Formula; Symmetry; Functional; Remark; Highest phonon wavenumber at q = 0 (without LO–TO splitting) [1/cm]
orthorhombic TaCuAl intermetallic; Imma; HSE06; without LO-TO splitting; 502